Calculated properties

hydrogenated amorphous silicon carbide (a-SiC:H, 42 at.% H, Si40C44H60 cell), reaction Si-CH3 + CH3OH → Si-OCH3 + CH4 of one molecule with one Si-CH3 bond, at one 1.89 Å bond picked as typical, with the attacked Si bonded to 4 C, and the leaving C to 3 H and 1 Si at angles of 111°, 111° and 112° to the bond, with the molecule beside it, before it reacts; r2SCAN+rVV10 (remark: the glass is a bond-switching model); distance from the attacked Si to the leaving C: 1.87 Å; distance from the attacked Si to the molecule's O: 4.25 Å; distance from the molecule's O to the transferred H: 0.97 Å; distance from the leaving C to the transferred H: 3.47 Å